First-principles data

DFT (r2SCAN) predicts that V_O + N near the Al2SiO5/GaN(0001) interface (0.8 Å into the amorphous Al2SiO5 from interface 1, the Ga face, (0001), of GaN against Al2SiO5) (remark: one site in one model; a metastable level in HSE06; the glass itself may hold the carrier; the same calculation in HSE06 missed its lab check) has an E(+1/0) − EV, with EV of GaN of 0.16 eV. r2SCAN ΔSCF on r2SCAN+rVV10 geometries predicts that a C atom (in C3H9Si; bonded to 3 H and Si; one of 3 alike) of the adsorbed product of the step O-H* + SiMe3(NMe2) → O-SiMe3* + HNMe2 on dried amorphous SiO2, with strained, exposed Si and 1.4 free OH per nm² (coverage 0.69 per nm²) (remark: not checked against measurements; one small patch, and a learned potential made the glass; the surface is metastable, as it has a lower form; the product may have lower forms) has a C 1s BE shift referenced to C attached to 3 H and one Si in TMSDMA vapor of -0.06 eV. r2SCAN+rVV10 gives the band of the Ge-H stretch of GeH bonded to Ge and two Si (one mode per cell) at the reacting site after the step Si-H* + Hf(NEtMe)4 → Si-Hf(NEtMe)3* + HNEtMe on H-saturated Si0.5Ge0.5(100)-(2×1) with one H per dimerized surface atom (1.2 nm² cell) (remark: one random arrangement of the alloy; the product may have lower forms) an average bond length for the stretching mode of 1.544 Å and a Cartesian IFC between the bonded atoms in the bond direction of 14.7 eV/Å². DD-r2SCAN predicts that O on C's site next to a vacancy of C in 4H-SiC (P63mc) (on the hexagonal site of C and the quasi-cubic site of C, net spin 1 μB at charge +3 and 0 μB at charge +2) (remark: one charge is never the lowest (negative U); the pair isn't bound at some charges; such values missed their lab check) has a full width at half maximum of the emission band at 0 K for electron capture at charge +3 of 0.43 eV. HSE06 ΔSCF on r2SCAN+rVV10 geometries gives a C atom (bonded to H and 2 C; 3.2 Å above the adsorbate-free surface's top heavy atom) of intact adsorbed pyridine on hydroxylated α-Al2O3(1-102), with 4.1 terminal OH and 4.1 bridging OH per nm² (coverage 0.82 per nm²) a C 1s BE (vs. E_vac of the adsorbate-free surface, one-point calibration to experiment) of 290.72 eV. rev-vdW-DF2 gives HCN adsorbed on Pt(111) (remark: this method missed its lab check) a ΔE_ads (negative for stable adsorption) of -1.12 eV and a formation energy (gas-phase references: CH4, NH3, H2) of 2.09 eV. HSE06 ΔSCF on r2SCAN+rVV10 geometries gives a surface N atom (bonded to 3 Al, and to B of the adsorbate; 0.1 Å above the adsorbate-free surface's top heavy atom) beside reacted BF3 (split into BF2 (on Al and N) and F (on Al)) on bare AlN(10-10) surface (coverage 1.08 per nm²) (remark: its lab check passed, but had no case like this; other products may be lower) a N 1s BE (vs. E_vac of the adsorbate-free surface, one-point calibration to experiment) of 402.87 eV and a ΔEB(N 1s) relative to the substrate line of 1.74 eV. rev-vdW-DF2 predicts that RuCl2(CO)3* dissociation to RuCl2(CO)2* and CO* on the Al-terminated RuAl(100) surface at a precoverage of 3.7 Cl nm⁻² (1.07 nm² cell) (remark: the search may have missed a lower arrangement of the layer) has a Ru-C bond length in the transition state (breaking bond) of 2.76 Å, an absolute value of the transition-state imaginary frequency, frozen slab of 50 cm^-1, a Bader charge on the adsorbate in the transition state (net) of -2.65 e and a zero-point energy contribution to the forward activation barrier of -0.01 eV. DD-r2SCAN gives N on O's site next to Ta on Hf's site in HfO2 (Pca21) (in its lowest form at each charge) (remark: not checked against measurements) a relaxation volume in charge state 0 of -1.5 Å^3, a slope of the defect formation energy versus biaxial strain in the (001) plane (tensile positive) for charge state 0 of 38 meV/% and a slope of defect formation energy vs. axial tensile strain, uniaxial stress in the [100] direction, q = 0 of 8 meV/%. r2SCAN+rVV10 gives single Ga atom on unsupported 1H-phase MoSe2 monolayer with a Mo vacancy and three of the Se atoms bonded to it also missing, cut from the upper face (at its deepest site) a h above the central plane of the sheet of 0.10 Å, a Ga Bader charge of 0.52 e, a Ga magnetic moment (Hirshfeld) of 0.03 μ_B, a M_tot of 1 μ_B, a nearest-neighbour Ga–Se distance of 2.47 Å and a nearest-neighbour Ga–Mo distance of 2.68 Å. PBE0-D3(BJ) on r2SCAN+rVV10 geometries gives the reaction In-O + H2 → In-H + H-O of one molecule with one In-O bond in InGaZnO4 (amorphous) (at one 2.2 Å bond picked for a low transition state, with the attacked In bonded to 5 O, and the leaving O to 2 Zn and 2 In at angles of 103°, 104° and 105° to the bond) (remark: a learned potential made the glass) a computed zone-centre energy gap of the cell prior to the molecule's arrival of 3.24 eV and a computed zone-centre energy gap of the cell before the neighbouring molecule reacts of 3.32 eV. DFT-PBEsol gives diffusion of the pair of substitutional P and a vacancy on Al sites along the Σ11 (113)[1-10] symmetric tilt grain boundary in L12 Al3Sc (remark: not checked against measurements) a segregation energy relative to the same defect in bulk Al3Sc (negative = favourable) of -0.57 eV.